Computed values

When Au3RhCa2Ge4 (P-4m2, #115) is calculated with r2SCAN meta-GGA, the ΔHf is -0.50 eV atom⁻¹.
We ran HSE06 hybrid DFT on TbTe3 (Cmcm, #63) (remark: 4f levels left out) and found that its calculated energy band gap is 0.00 eV.
When UKCsF6 (P312, #149) is calculated with HSE06 hybrid DFT, the max abs(m) in U atomic spheres is 1.66 Bohr magnetons.
We ran r2SCAN meta-GGA on UTl2F8 (I4/mmm, #139) and found that its density ρ is 5.64 g/cm^3.